Computed values

[r2SCAN+rVV10] wurtzite AlN doped with 16.7% Y on the cation sites, (0001)-oriented film at -1% epitaxial strain, biaxial, one Al40Y8N48 special quasirandom structure, uniform switching through the hexagonal layered (h-BN-type) phase (remark: not checked against measurements): energy barrier for polarization reversal = 466.0 meV per formula unit, energy of the switched state referenced to the as-built state, dopants staying on the same sites = 6.4 meV per formula unit